{"formula": "α-cristobalite SiO2(101) with 4.9 single silanols per nm²", "case": "band of the Si-O stretch of O bonded to Hf and Si (mixed with the Hf-O stretch of O bonded to Hf and Si; one mode per cell) at the reacting site after the step O-H* + Hf(OiPr)4 → O-Hf(OiPr)3* + iPrOH, 1.6 nm² cell", "xc": "r2SCAN+rVV10", "remark": "not checked against measurements; the product may have lower forms", "IR intensity per cell with the field normal to the surface [km/mol]": 270}
{"formula": "alpha-Al2O3", "case": "Ag_Al defect, charge +1, spin 1/2, about C1 symmetry, nucleus: O with 3 Al at 1.85 to 1.99 Å and 1 Ag at 2.12 Å, 2.12 Å from the atom with the most spin", "xc": "PBEsol on HSE06 geometries", "remark": "the sign means little, as η is near 1", "¹⁷O NQCC [MHz]": -2.80}
{"formula": "gas-phase dissociative ionization e⁻ + Y(NH2)(OiPr)2 → Y(NH2)(OiPr) + OiPr⁺ (rearranged) + 2 e⁻", "xc": "ωB97M-V//ωB97X-D3(BJ)", "remark": "not checked against measurements", "thermochemical threshold at 0 K [eV]": 10.51}
{"formula": "the aqueous oxidation of the Si-Si bond of Si(OH)3-Si(SiH3)3 (a cluster model of silicon) by HO2⁻", "case": "3 further explicit waters, etchant at 1 mol/L, multistep oxidation", "xc": "PBE0-D3(BJ)/SMD//B3LYP-D4", "remark": "this method missed its lab check", "Gibbs energy of activation at 25 °C taken as the largest increase from the reactants or any preceding minimum [kJ mol⁻¹]": 49.6, "log₁₀(k_TST/s⁻¹) per bond (25 °C, [etchant] = 1 M)": 4.1}
{"formula": "bare Ir(111) surface", "case": "band of the antisymmetric deformation of CH3 bonded to Al (2 modes per cell) at the reacting site before the step Cl* + AlMe2* → AlMe2Cl (earlier: AlMe2Cl monomer dissociates at its bond to Cl), cell area 1.0 nm²", "xc": "r2SCAN+rVV10", "remark": "such values missed their lab check in r2SCAN+rVV10", "position of the band's lowest-lying mode in the harmonic approximation [cm^-1]": 1424, "highest harmonic frequency in the band [cm^-1]": 1430}
{"formula": "baddeleyite-type HfO2", "case": "Sn_Hf–N_i complex, charge 0, spin 1/2, about C1 symmetry, nucleus: O with 4 Hf at 2.13 to 2.28 Å, 3.59 Å from the atom with the most spin", "xc": "hybrid DFT (HSE06)", "¹⁷O isotropic hyperfine coupling constant [MHz]": -4.37, "anisotropic ¹⁷O hyperfine coupling constant b (A∥ = a + 2b) [MHz]": -1.44, "¹⁷O NQCC [MHz]": -1.09, "EFG asymmetry parameter η": 0.36, "site spin magnetisation (Voronoi-cell integration) [electrons]": 0.007, "s-orbital spin population in the atom's PAW sphere [electrons]": 0.001}
{"formula": "amorphous In-Zn mixed oxide with a molar In-to-Zn ratio of 1:3", "case": "Zn atom (bonded to 4 O; 3.87 Å from the defect) at an O vacancy (charge 0; the missing O was bonded to 1 In and 3 Zn; nearest metals In at 1.7 Å, Zn at 1.8 Å, Zn at 2.1 Å, Zn at 2.5 Å and In at 3.3 Å)", "xc": "DFT (r2SCAN)", "remark": "not checked against measurements; a learned potential made the glass; it may ionize in a larger cell; with the core hole its sign may differ", "Zn 1s BE shift (initial state only) vs. mean Zn BE of the defect-free film [eV]": 0.54, "change in the atom's initial-state Zn 1s binding energy on introducing the defect [eV]": -0.20}
{"formula": "amorphous In-Ga mixed oxide with a molar In-to-Ga ratio of 2:1", "case": "O atom (bonded to 2 In and 1 Ga; to 3 In and 1 Ga without the defect; 3.94 Å from the defect) at interstitial H (charge -1; as a hydroxyl; nearest metals Ga at 2.5 Å, In at 2.7 Å, In at 2.8 Å, In at 3.0 Å and In at 3.1 Å)", "xc": "LAK on r2SCAN geometries", "remark": "such values missed their lab check; a learned potential made the glass; it may ionize in a larger cell; metals trap two of the electrons, and in HSE06 such forms are almost never as stable as charge +1; includes a lasting rearrangement of the glass", "nuclear quadrupole coupling constant C_Q of ¹⁷O [MHz]": 4.74}
{"formula": "beta-Si3N4", "case": "Hf_Si–Va_N complex, charge 0, spin 1/2, on the N site with 3 Si at a mean 1.73 Å, about Cs symmetry, nucleus: Hf with 4 N at 2.01 to 2.74 Å, part of the defect and with the most spin", "xc": "r2SCAN on HSE06 geometries", "remark": "hardly checked against measurements for such a metal; the orbital term is left out, and may be large; the isotropic part lacks core polarization", "A_iso(¹⁷⁷Hf) [MHz]": 5.70, "dipolar ¹⁷⁷Hf hyperfine coupling constant T (A∥ = a_iso + 2T) [MHz]": 11.7}
{"formula": "reaction Ni(CH2CHCH2)(Cp)* → Ni(CH2CHCH2)* + (Cp)* on Si-terminated NiSi2(111) precovered with 5.2 H per nm²", "case": "surface cell area 1.15 nm²", "xc": "harmonic transition-state theory on r2SCAN+rVV10//rev-vdW-DF2", "remark": "the same calculation in rev-vdW-DF2 missed its lab check on clean surfaces' barriers; DFT didn't follow the whole path; may be too fast, as any rise to the separated fragments isn't counted", "base-10 logarithm of the forward reaction rate constant in s⁻¹ at 200 °C": 6.7, "base-10 logarithm of the forward reaction rate constant in s⁻¹ at 300 °C": 7.9, "base-10 logarithm of the forward reaction rate constant in s⁻¹ at 400 °C": 8.8, "log₁₀ of the reaction probability per gas-surface collision at 300 °C, without blocking by the layer": 0.0}
{"formula": "pristine GaN(10-10)", "case": "ordered monolayer of the thiol C7H8S (R-SH → RS* + H*, R = benzyl, H* on a surface anion), surface density 4.06 molecules per nm², 2 in each cell", "xc": "rev-vdW-DF2", "remark": "this kind of calculation missed its lab check; such tilts were far too large", "mean tilt angle θ of the tails relative to the surface normal [deg]": 39.5}
{"formula": "non-crystalline In–Ga–Zn oxide with [In]:[Ga]:[Zn] = 10:1:1", "case": "In atom (bonded to 6 O; 3.74 Å from the defect) at interstitial H (charge -1; as H on metal; nearest metals In at 1.9 Å, In at 2.2 Å, Ga at 2.9 Å, Zn at 2.9 Å and In at 3.1 Å)", "xc": "DFT (r2SCAN)", "remark": "such values missed their lab check, which had only other elements; a learned potential made the glass; usually not the lowest form at this charge", "C_Q (e²qQ/h) of ¹¹⁵In [MHz]": -203, "EFG asymmetry parameter η": 0.40}